First-principles data

We ran r²SCAN + spin-orbit coupling on ThCr2Si2-type ScCo2Si2 (remark: not checked against measurements) and found that its resistivity–mean free path product for transport along a, constant-λ approximation is 17.9 ×10⁻¹⁶ Ω m², its c-axis ρ₀λ figure of merit in the constant-mean-free-path approximation is 10.5 ×10⁻¹⁶ Ω m² and its ρλ averaged over directions at constant λ is 14.5 ×10⁻¹⁶ Ω m². When ZrCu2P2 (P-3m1) (r2SCAN structure) is calculated with GGA-PBEsol, the resistivity–mean free path product for transport along a, constant-λ approximation is 43.1 ×10⁻¹⁶ Ω m², the c-axis ρ₀λ figure of merit in the constant-mean-free-path approximation is 26.6 ×10⁻¹⁶ Ω m² and the ρ_0λ from the directionally averaged conductivity in the constant-mean-free-path approximation is 35.7 ×10⁻¹⁶ Ω m². When Chevrel-type CdMo6Se8 (r2SCAN structure) is calculated with r²SCAN + spin-orbit coupling, the resistivity–mean free path product for transport along a, constant-λ approximation is 54.3 ×10⁻¹⁶ Ω m², the c-axis ρ₀λ figure of merit in the constant-mean-free-path approximation is 45.9 ×10⁻¹⁶ Ω m² and the ρ_0λ from the directionally averaged conductivity in the constant-mean-free-path approximation is 51.2 ×10⁻¹⁶ Ω m². We ran GGA-PBEsol on AuTl2 (I4/mcm) (r2SCAN structure) and found that its resistivity–mean free path product for transport along a, constant-λ approximation is 15.4 ×10⁻¹⁶ Ω m², its c-axis ρ₀λ figure of merit in the constant-mean-free-path approximation is 20.6 ×10⁻¹⁶ Ω m² and its ρ_0λ from the directionally averaged conductivity in the constant-mean-free-path approximation is 16.8 ×10⁻¹⁶ Ω m². We ran GGA-PBEsol on TlS (R-3m) (r2SCAN structure) (remark: without dispersion, so weakly bound layers or chains may lie too far apart; it has a gap, or nearly one, in some functional, so may be no metal) and found that its resistivity–mean free path product for transport along a, constant-λ approximation is 217 ×10⁻¹⁶ Ω m², its c-axis ρ₀λ figure of merit in the constant-mean-free-path approximation is 72.2 ×10⁻¹⁶ Ω m² and its ρ_0λ from the directionally averaged conductivity in the constant-mean-free-path approximation is 130 ×10⁻¹⁶ Ω m². We ran GGA-PBEsol on ScFeB4 (Pbam) (r2SCAN structure, axes c < a < b) and found that its resistivity–mean free path product for transport along a, constant-λ approximation is 22.1 ×10⁻¹⁶ Ω m², its product of bulk resistivity and electron mean free path for current along b, with constant mean free path is 20.2 ×10⁻¹⁶ Ω m², its c-axis ρ₀λ figure of merit in the constant-mean-free-path approximation is 21.4 ×10⁻¹⁶ Ω m² and its ρ_0λ from the directionally averaged conductivity in the constant-mean-free-path approximation is 21.2 ×10⁻¹⁶ Ω m². We ran GGA-PBEsol on CsCl-type ScAu (r2SCAN structure) (remark: the lattice has imaginary phonons at 295 K in one or more functionals) and found that its ρ₀ × λ, isotropic constant electron mean free path is 9.24 ×10⁻¹⁶ Ω m². We ran GGA-PBEsol on V8N (P4_2/mnm) (r2SCAN structure) and found that its resistivity–mean free path product for transport along a, constant-λ approximation is 13.6 ×10⁻¹⁶ Ω m², its c-axis ρ₀λ figure of merit in the constant-mean-free-path approximation is 5.95 ×10⁻¹⁶ Ω m² and its ρ_0λ from the directionally averaged conductivity in the constant-mean-free-path approximation is 9.52 ×10⁻¹⁶ Ω m². When B20 AuBe (r2SCAN structure) is calculated with GGA-PBEsol, the ρ₀ × λ, isotropic constant electron mean free path is 13.8 ×10⁻¹⁶ Ω m². When Lu3Ru2Ge3 (Cmcm) (r2SCAN structure, axes a < b < c) is calculated with LAK, the resistivity–mean free path product for transport along a, constant-λ approximation is 20.3 ×10⁻¹⁶ Ω m², the product of bulk resistivity and electron mean free path for current along b, with constant mean free path is 41.8 ×10⁻¹⁶ Ω m², the c-axis ρ₀λ figure of merit in the constant-mean-free-path approximation is 59.4 ×10⁻¹⁶ Ω m² and the ρ_0λ from the directionally averaged conductivity in the constant-mean-free-path approximation is 33.3 ×10⁻¹⁶ Ω m². We ran LAK on LaPtGa (Pnma) (r2SCAN structure, axes b < a < c) and found that its resistivity–mean free path product for transport along a, constant-λ approximation is 23.5 ×10⁻¹⁶ Ω m², its product of bulk resistivity and electron mean free path for current along b, with constant mean free path is 20.4 ×10⁻¹⁶ Ω m², its c-axis ρ₀λ figure of merit in the constant-mean-free-path approximation is 26.9 ×10⁻¹⁶ Ω m² and its ρ_0λ from the directionally averaged conductivity in the constant-mean-free-path approximation is 23.3 ×10⁻¹⁶ Ω m². When ZrIrSn (P-62m) (r2SCAN structure) is calculated with r²SCAN, the resistivity–mean free path product for transport along a, constant-λ approximation is 389 ×10⁻¹⁶ Ω m², the c-axis ρ₀λ figure of merit in the constant-mean-free-path approximation is 14.3 ×10⁻¹⁶ Ω m² and the ρ_0λ from the directionally averaged conductivity in the constant-mean-free-path approximation is 40.0 ×10⁻¹⁶ Ω m². When YAg2 (I4/mmm) (r2SCAN structure) is calculated with LAK, the resistivity–mean free path product for transport along a, constant-λ approximation is 16.5 ×10⁻¹⁶ Ω m², the c-axis ρ₀λ figure of merit in the constant-mean-free-path approximation is 17.1 ×10⁻¹⁶ Ω m² and the ρ_0λ from the directionally averaged conductivity in the constant-mean-free-path approximation is 16.7 ×10⁻¹⁶ Ω m². When rock-salt SnAs (r2SCAN structure) is calculated with r²SCAN + spin-orbit coupling, the ρ₀ × λ, isotropic constant electron mean free path is 9.64 ×10⁻¹⁶ Ω m². When ScRh3B (Pm-3m) (r2SCAN structure) is calculated with r²SCAN, the ρ₀ × λ, isotropic constant electron mean free path is 12.4 ×10⁻¹⁶ Ω m². We ran LAK on L10 PtZn (P4/mmm) (remark: not checked against measurements) and found that its resistivity–mean free path product for transport along a, constant-λ approximation is 12.7 ×10⁻¹⁶ Ω m², its c-axis ρ₀λ figure of merit in the constant-mean-free-path approximation is 8.08 ×10⁻¹⁶ Ω m² and its ρλ averaged over directions at constant λ is 10.7 ×10⁻¹⁶ Ω m². We ran GGA-PBEsol on Hf2Al (I4/mcm) (r2SCAN structure) and found that its resistivity–mean free path product for transport along a, constant-λ approximation is 16.9 ×10⁻¹⁶ Ω m², its c-axis ρ₀λ figure of merit in the constant-mean-free-path approximation is 8.86 ×10⁻¹⁶ Ω m² and its ρ_0λ from the directionally averaged conductivity in the constant-mean-free-path approximation is 13.0 ×10⁻¹⁶ Ω m². We ran r²SCAN + spin-orbit coupling on LiTl (Pm-3m) (r2SCAN structure) and found that its ρ₀ × λ, isotropic constant electron mean free path is 10.9 ×10⁻¹⁶ Ω m². When alpha-LuAlB4 (r2SCAN structure, axes c < a < b) is calculated with r²SCAN + spin-orbit coupling, the resistivity–mean free path product for transport along a, constant-λ approximation is 33.2 ×10⁻¹⁶ Ω m², the product of bulk resistivity and electron mean free path for current along b, with constant mean free path is 33.2 ×10⁻¹⁶ Ω m², the c-axis ρ₀λ figure of merit in the constant-mean-free-path approximation is 13.6 ×10⁻¹⁶ Ω m² and the ρ_0λ from the directionally averaged conductivity in the constant-mean-free-path approximation is 22.4 ×10⁻¹⁶ Ω m². When NiZnSb (F-43m) (r2SCAN structure) is calculated with GGA-PBEsol, the ρ₀ × λ, isotropic constant electron mean free path is 9.88 ×10⁻¹⁶ Ω m². When YMgCu4 (F-43m) is calculated with HSE06 (remark: not checked against measurements), the ρ₀ × λ, isotropic constant electron mean free path is 13.0 ×10⁻¹⁶ Ω m². We ran LAK on Y2Ir3Ge5 (Ibam) (r2SCAN structure, axes c < a < b) and found that its resistivity–mean free path product for transport along a, constant-λ approximation is 33.7 ×10⁻¹⁶ Ω m², its product of bulk resistivity and electron mean free path for current along b, with constant mean free path is 27.9 ×10⁻¹⁶ Ω m², its c-axis ρ₀λ figure of merit in the constant-mean-free-path approximation is 30.2 ×10⁻¹⁶ Ω m² and its ρ_0λ from the directionally averaged conductivity in the constant-mean-free-path approximation is 30.4 ×10⁻¹⁶ Ω m². When Mg4Rh7P6 (Im-3m) (r2SCAN structure) is calculated with HSE06, the ρ₀ × λ, isotropic constant electron mean free path is 31.4 ×10⁻¹⁶ Ω m². When YZnAl (P63/mmc) (r2SCAN structure) is calculated with r²SCAN, the resistivity–mean free path product for transport along a, constant-λ approximation is 14.4 ×10⁻¹⁶ Ω m², the c-axis ρ₀λ figure of merit in the constant-mean-free-path approximation is 18.4 ×10⁻¹⁶ Ω m² and the ρ_0λ from the directionally averaged conductivity in the constant-mean-free-path approximation is 15.5 ×10⁻¹⁶ Ω m².